transition-state theory on optB88-vdW//r2SCAN+rVV10 gives the reaction Ru(EtCp)2 → C14H17Ru* + H* (by C-H scission, on the surface's metal atoms; Ru(EtCp)2 = bis(ethylcyclopentadienyl)ruthenium) at a full inhibitor layer of aniline (bound by aniline → C6H6N* + ½ H2; 4.0 per nm²) on Ru(0001), with a quarter layer of O in hcp hollows (2×2) (1.76 nm² cell, gas at 10 Pa) (remark: not checked against measurements; assumes that the H is carried off; with estimated vibrations) a log10 of the net rate per site in s⁻¹, ignoring competing reactions (150 °C) of -14.4, a log10 of the net rate per site in s⁻¹, ignoring competing reactions (250 °C) of -11.7 and a log10 of the net rate per site in s⁻¹, ignoring competing reactions (350 °C) of -9.8.

transition-state theory on r2SCAN+rVV10 predicts that the reaction TiI4 → TiI3* + I* at a full inhibitor layer of butanethiol (bound by BuSH → C4H9S* + ½ H2; 5.6 per nm²) on pristine (100) surface of TiN (1.78 nm² surface unit cell, gas-phase pressure of 10 Pa) (remark: not checked against measurements; from a constrained structure, not a true saddle; its electronic state is in doubt; the final products' energy is unknown; the inhibitors move aside, over an unknown barrier; the reference layer relaxed to a lower form; with estimated vibrations) has a log10 of the net rate per site in s⁻¹, ignoring competing reactions (250 °C) of -30.6, a log10 of the net rate per site in s⁻¹, ignoring competing reactions (400 °C) of -24.1 and a log10 of the net rate per site in s⁻¹, ignoring competing reactions (550 °C) of -19.9.

transition-state theory on rev-vdW-DF2//r2SCAN+rVV10 gives the reaction Ru(PhEt)(Et-chd) → Ru(PhEt)* + Et-chd (Ru(PhEt)(Et-chd) = (1-ethyl-1,4-cyclohexadiene)(ethylbenzene)ruthenium) on amorphous Si3N4 bearing 4.3 fluorine atoms and 4.3 NH groups per square nanometer (1.16 nm² surface unit cell, gas-phase pressure of 10 Pa) (remark: this method missed its lab check on sticking probabilities; a higher saddle may lie on the way; a lower path may exist; an approximate top, which may be no true saddle; crowded by its periodic images; its edge-sharing tetrahedra may be unusually reactive; one patch of a glass that a learned potential made; the slab has a lower form) a log10 of the net rate per site in s⁻¹, ignoring competing reactions (150 °C) of -15.5, a log10 of the net rate per site in s⁻¹, ignoring competing reactions (250 °C) of -12.7, a log10 of the net rate per site in s⁻¹, ignoring competing reactions (350 °C) of -10.8 and a log10 of the net rate per site in s⁻¹, ignoring competing reactions (450 °C) of -9.3.

transition-state theory on optB88-vdW//r2SCAN+rVV10 predicts that the reaction C4H9S* + H2O → BuSH + OH* at a full inhibitor layer of butanethiol (bound by BuSH + OH* → C4H9S* + H2O; 4.1 per nm²) on a-MoO3 with 4.1 OH/nm² (Mo native oxide model) (1.46 nm² surface unit cell, gas-phase pressure of 10 Pa) (remark: r2SCAN+rVV10 missed its lab check on layers' densities and losses; an upper limit; from a constrained structure, not a true saddle; one patch of a glass that a learned potential made; the loss may only thin the layer; with estimated vibrations) has a log10 of the net rate per site in s⁻¹, ignoring competing reactions (150 °C) of -7.4, a log10 of the net rate per site in s⁻¹, ignoring competing reactions (250 °C) of -5.4, a log10 of the net rate per site in s⁻¹, ignoring competing reactions (350 °C) of -4.0 and a log10 of the net rate per site in s⁻¹, ignoring competing reactions (450 °C) of -2.9.

transition-state theory on r2SCAN+rVV10 predicts that the reaction O-H* + LaCp3 → O-La(C5H5)2* + CpH (LaCp3 = tris(cyclopentadienyl)lanthanum) at a full inhibitor layer of aniline (bound by aniline + OH* → C6H6N* + H2O; 4.2 per nm²), less one molecule per cell, on amorphous HfO2 with 6.7 OH/nm² (1.19 nm² surface unit cell, gas-phase pressure of 10 Pa) (remark: not checked against measurements; a surface atom is drawn up, over an unknown barrier; an unconfirmed saddle; one patch of a glass that a learned potential made; with estimated vibrations) has a log10 of the net rate per site in s⁻¹, ignoring competing reactions (150 °C) of -14.3, a log10 of the net rate per site in s⁻¹, ignoring competing reactions (250 °C) of -12.0 and a log10 of the net rate per site in s⁻¹, ignoring competing reactions (350 °C) of -10.4.

transition-state theory on r2SCAN+rVV10 gives the reaction [C5H4N]* + Ru(tmm)(CO)3 → [C5H4N]Ru(tmm)(CO)2* + CO (Ru(tmm)(CO)3 = tricarbonyl(trimethylenemethane)ruthenium) at a full inhibitor layer of pyridine (bound by pyridine → C5H4N* + ½ H2; 4.7 per nm²) on pristine W(110) (1.48 nm² surface unit cell, gas-phase pressure of 10 Pa) (remark: not checked against measurements; from a constrained structure, not a true saddle; other bonds change too; the final products' energy is unknown; with estimated vibrations) a log10 of the net rate per site in s⁻¹, ignoring competing reactions (150 °C) of -30.8.

transition-state theory on optB88-vdW//r2SCAN+rVV10 predicts that the reaction Cl* + Si3H8 → SiH3* + SiH2(SiH3)Cl on dimerized Si(100)-(2×1) surface saturated with one Cl atom per dimer atom (1.18 nm² surface unit cell, gas-phase pressure of 10 Pa) (remark: r2SCAN+rVV10 missed its lab check on sticking probabilities; a higher saddle may lie on the way; a lower path may exist; other bonds change too; the saddle covers only part of the step) has a log10 of the net rate per site in s⁻¹, ignoring competing reactions (150 °C) of -16.3, a log10 of the net rate per site in s⁻¹, ignoring competing reactions (250 °C) of -13.5, a log10 of the net rate per site in s⁻¹, ignoring competing reactions (350 °C) of -11.6 and a log10 of the net rate per site in s⁻¹, ignoring competing reactions (450 °C) of -10.2.

transition-state theory on optB88-vdW//r2SCAN+rVV10 predicts that the reaction Ru(chd)(CO)3 → Ru(chd)(CO)2* + CO* (Ru(chd)(CO)3 = tricarbonyl(1,3-cyclohexadiene)ruthenium) on disordered RuO2 layer on Ru(0001), with 3.8 OH per nm² (a model of ruthenium's native oxide) (1.57 nm² cell, gas at 10 Pa) (remark: r2SCAN+rVV10 missed its lab check on sticking probabilities; a lower, reacted state exists; its electronic state is in doubt; one patch of a glass that a learned potential made; the product can fall back, so it assumes a further step that takes 1 s; with estimated vibrations) has a log10 of the net rate per site in s⁻¹, ignoring competing reactions (150 °C) of -6.1, a log10 of the net rate per site in s⁻¹, ignoring competing reactions (250 °C) of -8.0, a log10 of the net rate per site in s⁻¹, ignoring competing reactions (350 °C) of -9.3 and a log10 of the net rate per site in s⁻¹, ignoring competing reactions (450 °C) of -10.2.